When indium arsenide (001) covered by HfRh is calculated with r²SCAN, the interfacial energy is 0.48 J/m².
We ran r2SCAN+rVV10 with HSE06 band edges on P$\bar{4}$m2 InGaP$_2$(100) [zincblende (110)] on an I$\bar{4}$2d copper gallium diselenide (110) substrate (remark: not checked against measurements) and found that its hole barrier from InGaP$_2$ into CuGaSe$_2$ is -0.05 eV and its electron barrier from CuGaSe$_2$ into InGaP$_2$ is 0.37 eV.
We ran r²SCAN on aluminum nitride (000$\bar{1}$) covered by TaIr$_3$ and found that its interfacial energy is 2.69 J/m².
We ran r2SCAN+rVV10 on R-3m Ba3Nb2O8(01-12) on Pbam Ca2SnO4(010) and found that its work of separation (WoS) is 1.45 J/m², its shortest distance across the interface is 2.05 angstrom and its dipole-induced potential shift at the interface is -1.50 eV.